| crystal | method | remark | result |
|---|---|---|---|
| single bismuth adatom at an A-type step, with its square microfacet, on Pd(111) | transition-state theory on r2SCAN+rVV10 with PBEsol's prefactor | this method missed its lab check on barriers; the slab's magnetism may be an artefact; only a scale, as the barrier is under 3 kT | single-path rate of terrace migration by hopping at 250 °C 1.4e+11 s⁻¹; single-path rate of terrace migration by hopping at 400 °C 2.3e+11 s⁻¹ |
| single aluminum adatom at an A-type step, with its square microfacet, on Zn(0001) | transition-state theory on PBEsol with r2SCAN+rVV10's prefactor | the same calculation in r2SCAN+rVV10 missed its lab check on barriers; the adatom is metastable, as it's lower once it enters or rearranges the surface; only a scale, as the barrier is under 3 kT | single-path rate of terrace migration by hopping at 25 °C 9.9e+11 s⁻¹; single-path rate of terrace migration by hopping at 100 °C 1.2e+12 s⁻¹; single-path rate of terrace migration by hopping at 250 °C 1.5e+12 s⁻¹; single-path rate of terrace migration by hopping at 400 °C 1.7e+12 s⁻¹ |
| single Sb adatom at a close-packed step of fcc Co(100) | transition-state theory on RPBE | the same calculation in r2SCAN+rVV10 missed its lab check on barriers | single-path rate of terrace migration by hopping at 25 °C 320 s⁻¹; single-path rate of terrace migration by hopping at 100 °C 30000 s⁻¹; single-path rate of terrace migration by hopping at 250 °C 5.4e+06 s⁻¹; single-path rate of terrace migration by hopping at 400 °C 9.6e+07 s⁻¹ |
| single Rh atom adsorbed at the B step edge (triangular microfacet) of Hf(0001) | transition-state theory on RPBE with PBEsol's prefactor | the same calculation in r2SCAN+rVV10 missed its lab check on barriers | single-path rate of terrace migration by hopping at 25 °C 5e+07 s⁻¹; single-path rate of terrace migration by hopping at 100 °C 4.5e+08 s⁻¹; single-path rate of terrace migration by hopping at 250 °C 5.6e+09 s⁻¹; single-path rate of terrace migration by hopping at 400 °C 2.3e+10 s⁻¹ |
| single Ti atom adsorbed at the B step edge (triangular microfacet) of Pt(111) | transition-state theory on PBEsol | the same calculation in r2SCAN+rVV10 missed its lab check on barriers; the adatom is metastable, as it's lower once it enters or rearranges the surface | single-path rate of terrace migration by hopping at 25 °C 2e+08 s⁻¹; single-path rate of terrace migration by hopping at 100 °C 1.5e+09 s⁻¹; single-path rate of terrace migration by hopping at 250 °C 1.4e+10 s⁻¹; single-path rate of terrace migration by hopping at 400 °C 4.9e+10 s⁻¹ |